C16H10Cl2N2O4 (P2_1/c) was studied in r²SCAN+rVV10, where its valence-band separation Ev1 − Ev2 equals 0.00 eV. Within r2SCAN, BaCaLaBiO6 (P4_2/nnm) is found to have a Vzz(Ba) of -19.2 ×10²¹ V/m², a barium electric field gradient (EFG) asymmetry parameter of 0.30, a magnitude of e²qQ/h at the Ba site of 110 MHz, a highest ν_NQR(Ba) of 55.6 MHz, a Vzz(Ca) of -0.96 ×10²¹ V/m² and a calcium electric field gradient (EFG) asymmetry parameter of 0.49.